compound & symmetry & system & method & remark & result & measured \\
\hline
AgNa$_{3}$Ra$_{2}$Si$_{2}$S$_{8}$ & #3 & - & DFT (PBEsol) & - & enthalpy of formation -1.21 eV/atom & - \\
iron oxide Fe$_{3}$O$_{4}$ & #38 & - & vdW-DF-cx & - & DOS near E$_{F}$ (about ±0.4 eV) 0.601 states/eV per atom; largest local spin magnetic moment μ$_{spin}$ 3.657 μ_B & Fe3O4 (Fd-3m): ordered moment = 4 μB (powder, for Fe, 298 K, A (tetrahedral) site, room temperature uncertain) \\
Zr-Pt-Ga-Bi compound Zr$_{2}$Pt$_{2}$GaBi & #122 & (110) facet, 11.2 Å slab & DFT-LDA & - & theoretical VBM–CBM gap 0.00 eV & - \\
pyrite-type GeN$_{2}$ & - & substitutional Re impurity at the Ge site ($\mathrm{Re_{Ge}}$), site fraction 1/8 & DD-PBE0 & doubtful & theoretical max. energy gap near E$_{F}$ 1.129 eV & - \\
CeCu2Si2 (cerium copper silicide) & I4/mmm, tetragonal & (100) slab, 6.0 Å film & DFT-LDA & doubtful: it includes the strain energy of another functional's geometry & surface energy σ 1.93 J/m² & - \\
potassium copper niobium selenide K$_{2}$CuNbSe$_{4}$ & #70 & (100) facet, 5.7 Å slab & HISS & - & theoretical lowest direct bandgap 1.452 eV & - \\
yttrium scandium bismuth telluride Y$_{2}$Sc$_{2}$BiTe$_{3}$ & #65 & - & PET-MAD-S 1.6 (machine-learned potential) & - & bulk modulus B$_{0}$ 60 GPa & - \\
yttrium hafnium platinum silicide Y$_{2}$HfPt$_{3}$Si$_{4}$ & #115 & neutral Pt vacancy defect ($\mathrm{Vac_{Pt}}$) (8-fold site), 30 atoms per supercell, pure elements as reference & r2SCAN meta-GGA & - & formation energy E$_{f}$ 3.45 eV & - \\
Sc-V-Al compound ScV$_{4}$Al$_{8}$ & #139 & neutral Sc-on-vanadium antisite defect ($\mathrm{Sc_{V}}$), supercell of 26 atoms & WC & doubtful & DOS near E$_{F}$ (about ±0.4 eV) 0.740 states/eV per atom; spin polarization near the Fermi level -3.29 %; total spin magnetic moment of the cell 2.005 μ_B; largest local spin magnetic moment μ$_{spin}$ 1.091 μ_B & - \\
AgScP$_{2}$Se$_{6}$ & #163 & ultrathin sheet, 1 layer thick & TASK & - & theoretical VBM–CBM gap 2.39 eV & - \\
Zr-Co-Hg compound ZrCoHg & #189 & - & WC & doubtful: it includes the strain energy of another functional's geometry & enthalpy of formation -0.18 eV/atom & - \\
Hf-Co-Ni-Ga compound HfCoNiGa & #216 & (110) facet, 8.5 Å slab & DFT (PBEsol) & - & magnetic moment 0.00 Bohr magnetons per atom & - \\